| formula | symmetry | case | functional | remark | result | observed |
|---|---|---|---|---|---|---|
| Ca2Bi2O7 | Imma | (110) surface | r2SCAN | may be polar | surface energy 1.01 J m⁻² | - |
| monoclinic lithium iron arsenide (LiFe5As4) | C2/m | - | r2SCAN | - | volume per atom 14.8 Å³ per atom | - |
| LiMg15Al2Te18 | P-1 | Na on Mg's site | the study of a defect (r2SCAN, against HSE06's band edges) | - | dopant formation energy at mid-gap 0.61 eV | - |
| Lu2W3O12 | Pbcn | (100) surface | r2SCAN | - | surface energy 0.43 J m⁻² | - |
| L12-ordered CoPt3 | - | - | r2SCAN | - | largest site-resolved magnetic moment 2.30 μ_B; net magnetization 0.62 T; magnitude of the spin polarisation P at the Fermi energy 8 %; magnetic energy difference ΔE = E_other − EFM (lowest-energy other order) 50 meV per magnetic atom | ordered moment 1.64 μB (L1_2 ordered, for Co, bulk, chemically ordered, polarized neutron scattering), saturation magnetisation 0.377 T |
| cubic bismuth ruthenium sulfide (BiRuS) | P2_13 | - | HSE06 | - | theoretical VBM–CBM gap 0.00 eV | - |
| monoclinic potassium bismuth oxide (KBiO2) | C2/c | - | r2SCAN | - | ρ 6.08 g cm⁻³; energy relative to competing phases -42 meV atom⁻¹; cohesive energy 3.70 eV/atom | - |
| monoclinic Cu11MnO16P3Si | Pm | - | r2SCAN | - | theoretical VBM–CBM gap 0.70 eV | - |
| tetragonal CsGaSe4Si | I-4 | - | r2SCAN+rVV10 | - | theoretical VBM–CBM gap 2.73 eV | - |
| tetragonal Ba5O9Sr2 | I4/mmm | - | HSEsol | - | ε∞ 3.55; lowest optical phonon frequency at Γ 37 1/cm; highest Γ-point phonon frequency including LO–TO splitting 1025 1/cm | - |
| rhombohedral indium telluride (In3Te2) | R-3m | (0001) surface plane | r2SCAN+rVV10 | - | work function 4.24 eV | - |
| trigonal barium nickel platinum oxide (Ba2NiPtO6) | P31m | - | r2SCAN+U | - | E_f -1.84 eV/atom | - |